DFT results

Compound	System	Theory	Remark	Result
*RhCl₃ → *RhCl₂ + *Cl on Rh(111) predosed with oxygen to 9.9 atoms nm⁻²	1.01 nm² cell	harmonic transition-state theory on RPBE//rev-vdW-DF2	the layer rearranges into a higher form than its reference, and a lower one may exist; the search may have missed a lower arrangement of the layer	log10(k_1/s⁻¹), forward step, T = 200 °C 6.4; log10(k_1/s⁻¹), forward step, T = 300 °C 7.6; log10(k_1/s⁻¹), forward step, T = 400 °C 8.4; base-10 logarithm of the per-site reverse rate constant in s⁻¹ at 300 °C and unit coverages 11.9; log10 of the reactive sticking coefficient at 300 °C, neglecting site blocking by the layer -7.5
the reaction N2H4* → 2 NH2* on Mo(321) precovered with 3.0 (CH3)3CN per nm²	1.67 nm² cell	harmonic transition-state theory on r2SCAN+rVV10//rev-vdW-DF2	the same calculation in rev-vdW-DF2 missed its lab check on clean surfaces' barriers; the layer has a lower arrangement that the search missed; the layer rearranges into a higher form than its reference, and a lower one may exist; the search may have missed a lower arrangement of the layer	log10(k_1/s⁻¹), forward step, T = 200 °C 10.9; log10(k_1/s⁻¹), forward step, T = 300 °C 11.4; log10(k_1/s⁻¹), forward step, T = 400 °C 11.7; base-10 logarithm of the per-site reverse rate constant in s⁻¹ at 300 °C and unit coverages -21.3
the reaction CF2C(O)CHC(CF)O* → CC(O)CHC(CF2)O* + F* on Al/Cu-terminated θ-CuAl2(101)	-	harmonic transition-state theory on RPBE//rev-vdW-DF2	-	log10(k_1/s⁻¹), forward step, T = 200 °C 10.0; log10(k_1/s⁻¹), forward step, T = 300 °C 10.5; log10(k_1/s⁻¹), forward step, T = 400 °C 10.8; base-10 logarithm of the per-site reverse rate constant in s⁻¹ at 300 °C and unit coverages -8.3
reaction Ru(C2H5)Cp(CO)2* + O* → Ru(C2H5)Cp(CO)* + CO2* on Ru(0001) precovered with 5.0 O per nm²	1.59 nm² cell	harmonic transition-state theory on RPBE//rev-vdW-DF2	the barrier may be too low, as DFT didn't follow the whole path; DFT didn't follow the whole path; may be too fast, as any rise to the separated fragments isn't counted	log10 of the forward reaction rate per site in s⁻¹ at unit coverages and 300 °C -1.1; log10 of the forward reaction rate per site in s⁻¹ at unit coverages and 400 °C 0.9
reaction Ir(MeCp)(cod)* → Ir(cyclo[CH2CH2CHCHCH2CHCHCH])(MeCp)* + H* on Ir(100)	cod: 1,5-cyclooctadiene	harmonic transition-state theory on optB88-vdW//rev-vdW-DF2	the same calculation in rev-vdW-DF2 missed its lab check on barriers	log10(k_1/s⁻¹), forward step, T = 200 °C 7.7; log10(k_1/s⁻¹), forward step, T = 300 °C 8.7; log10(k_1/s⁻¹), forward step, T = 400 °C 9.3; log10 of the reactive sticking probability at 300 °C 0.0